Calculated properties

Calculations on Bi1 C1 Ti3 in Pm-3m, cubic with r²SCAN+rVV10 (remark: the magnetic order is undecided) yield a largest local moment of 0.50 Bohr magnetons, a net magnetization of 0.36 T, a magnitude of the spin polarization at the Fermi level of 35 % and a FM stabilisation energy against the most favourable competing order of 2 meV per magnetic atom.
With revTPSS, we obtain for tetragonal Fe2B in I4/mcm a formation energy from the elements of -0.36 eV atom⁻¹. As measured, it has a formation enthalpy of -71.13 kJ/mol (298 K).
Calculations on a (103) slab of Ge2 Nb1 Ni1 in P4/nmm, tetragonal with r²SCAN yield a specific surface energy of 1.74 J/m2.
Calculations on B2 Co3 in P4/mbm, tetragonal with r²SCAN yield a formation energy from the elements of -0.12 eV atom⁻¹.
With Boltzmann equation in PET-MAD, on a structure that the potential relaxed and DFT didn't, we obtain for ordered BeTe0.75Se0.25 in P-43m, cubic (temperature: 300) a mean LTC at 300 K (phonon Boltzmann equation, machine-learned force field) of 37.78 W m-1 K-1, a lattice contribution to the thermal conductivity at 300 K, maximum over all directions (Boltzmann transport, machine-learnt potential) of 37.78 W m-1 K-1, a Boltzmann-transport lattice thermal conductivity κl along the poorest-conducting direction at 300 K from a machine-learned force field of 37.78 W m-1 K-1, a ratio of maximum to minimum directional lattice thermal conductivity at 300 K from the Boltzmann transport equation with a machine learning interatomic potential of 1.00, a directionally averaged lattice thermal conductivity κL of the isotopically pure crystal at 300 K from the phonon BTE with an ML potential of 49.12 W m-1 K-1 and a MLIP-BTE average phonon linewidth normalized by frequency at 300 K of 0.40 %.
Calculations on defect chalcopyrite mercury gallium telluride in I-4, tetragonal with TASK yield a calculated Eg^dir − Eg (TASK) of 0.00 eV.
With r²SCAN+rVV10, we obtain for Y8C3N in R-3m a density of 4.72 g cm⁻³, a decomposition energy (negative if stable) of 12 meV per atom, a cohesive energy of 5.87 eV atom⁻¹ and a density of states at the Fermi level of 0.49 per eV per atom.
Calculations on MgMo2O4 in Fd-3m with r²SCAN+U yield a mean free path at which the normalized cumulative κph reaches 0.5 at 300 K in r²SCAN+U BTE calculations of 162.1 nm and a Γ_4ph/Γ_total of heat-carrying phonons at 300 K (r2SCAN+U, BTE) of 21.1 %.
With r²SCAN+U, we obtain for SrCu(AsO4)F in P212121 a bulk elastic modulus of 77 GPa.
With r²SCAN, we obtain for O1 Se1 Ti1 in P213, cubic a calculated VBM–CBM gap of 1.26 eV.
Calculations on Cu4 Hg1 In1 in F-43m, cubic with r²SCAN yield a density of 10.77 g cm⁻³, a decomposition energy (negative if stable) of 74 meV per atom, a cohesive energy of 3.02 eV atom⁻¹ and a density of states at the Fermi level of 0.38 per eV per atom.
Calculations on wurtzite GaP in P63mc with perturbation theory (r²SCAN) yield a clamped-ion permittivity ε∞ used for AMSET transport calculations of 9.2.
With r²SCAN+rVV10, we obtain for Sc7Ga2Te2 in C2/m (wavelength: 633, thickness: 10) a color coordinate difference a* − b* of -5.3.
With r²SCAN, we obtain for wurtzite beryllium oxide in P63mc, hexagonal a κ_lat along the a axis at 300 K from the phonon Boltzmann equation in r2SCAN of 380.94 W m-1 K-1, a κph(300 K) parallel to b from the Peierls–Boltzmann equation at the r²SCAN level of 380.94 W m-1 K-1, a κL along c at 300 K (r2SCAN-BTE) of 377.05 W m-1 K-1, a phonon MFP at 50% of cumulative κL at 300 K from the Boltzmann transport equation with r2SCAN of 103.2 nm, an isotope-pure κph at T = 300 K, averaged over directions (BTE, r2SCAN) of 386.85 W m-1 K-1 and a proportion of heat-carrying phonon scattering due to four-phonon interactions in an r2SCAN BTE calculation at 300 K of 5.0 %. Experimentally, BeO (P63mc) has a thermal conductivity of 370 W/(m K) (bromellite, in the basal plane) and a thermal conductivity of 220 W/(m K).
With linear response in r²SCAN, we obtain for C4 Ti3 V1 in Cmmm, orthorhombic an electron-phonon coupling strength of 0.50.
With r²SCAN, we obtain for forsterite (magnesium orthosilicate) in Pnma, orthorhombic an orientationally averaged coefficient of linear thermal expansion αL at 300 K from fully quasiharmonic r²SCAN calculations of 9.4 ×10⁻⁶ K⁻¹ and a r²SCAN fraction of the positive part of CTE(300 K) compensated by modes with γi < 0 of 0.00 %. When it is measured, the linear thermal expansion coefficient is 10.6 10⁻⁶/K (forsterite, ceramic, 293 to 1273 K).
With spin-polarised G0W0 from r²SCAN (with PBEsol+U's spin-orbit coupling added), we obtain for La2 Mg1 Mn1 O6 in R-3, rhombohedral (start: r²SCAN) a spin–orbit-corrected G₀W₀(r²SCAN) bandgap of 4.33 eV, a CBM spin splitting (G0W0+SOC, r²SCAN starting point) of 0.00 eV and a r2SCAN+G0W0+SOC separation between the conduction band edge and the lowest unoccupied d state of 0.00 eV.
With r²SCAN, we obtain for a (211) slab of beta-Mn-type Mo3Co2N a WF of 4.01 eV.
Calculations on B6 Ca1 O18 Sn1 Sr6 in R-3, rhombohedral with r²SCAN yield a bulk elastic modulus of 80 GPa.
Calculations on a (210) slab of O1 Pd2 Zr4 in Fd-3m, cubic with GGA-PBEsol yield a specific surface energy of 1.99 J/m2.
Calculations on B1 N3 Zr4 in Pm-3m, cubic with r²SCAN with the coupling to phonons yield a Sommerfeld constant γ from r2SCAN of 8.87 mJ/(mol K²).
With r²SCAN, we obtain for Ti3TaN in Pm a volume of 14.7 Å³ per atom.
Calculations on B6 Ga1 O18 Sr6 Y1 in R-3, rhombohedral with r²SCAN yield an electronic contribution to the dielectric constant from r2SCAN of 3.06.
With r²SCAN, we obtain for Np1 O12 Sc6 in R-3, rhombohedral a phonon MFP at 50% of cumulative κL at 300 K from the Boltzmann transport equation with r2SCAN of 48.2 nm, a proportion of heat-carrying phonon scattering due to four-phonon interactions in an r2SCAN BTE calculation at 300 K of 4.8 % and a κL/κL,bulk for a grain size of 50 nm (r2SCAN, 300 K) of 56.7 %.